## 4H-silicon carbide, C-site Au (Au_C), 4H, C(h) site, q = +1
DFT (r2SCAN) results
off-center displacement of Au: 0.18 Å

## periclase (magnesium oxide), Mg-site Au (Au_Mg), q = -1
DFT (r2SCAN) results
off-center displacement of Au: 0.00 Å